Calculated properties

Q: What does DFT-r2SCAN give for H_i in the interfacial region of SiO<sub>2</sub> on Si(111) (amorphous SiO<sub>2</sub> layer, 2.0 Å away from interface 1, bonded to 1 oxygen when the charge is +1 and to 1 silicon when it is -1) (remark: one site in one model; shallow levels aren't counted; its rebonding leaves an atom further out short of a bond; the defect moves or rebonds away from this site; its depth differs with its charge)?
A: The stable charge with the Fermi level at the VBM of Si is 1 e and the stable charge with the Fermi level at the CBM of Si is -1 e.

Task: estimate the DFT-r2SCAN result for a regular Si-Si bond with added OH near the interface of Si4O5N2 on Si(001) (1.0 Å into the Si from interface 1) (remark: one site in one model; shallow levels aren't counted; a lower structure may be missing; the defect moves or rebonds away from this site).
Answer: stable charge with the Fermi level at the VBM of Si 1 e and stable charge with the Fermi level at the CBM of Si -1 e

Q: What does TASK give for a Si vacancy near the interface of Si3N4 on Si(001) (1.2 Å into the Si from interface 1) (remark: one site in one model; shallow levels aren't counted; includes a wider rearrangement of the stack; the carrier is trapped on other atoms nearby; its rebonding leaves an atom further out short of a bond)?
A: The stable charge with the Fermi level at the VBM of Si is 0.00 e and the stable charge with the Fermi level at the CBM of Si is -2 e.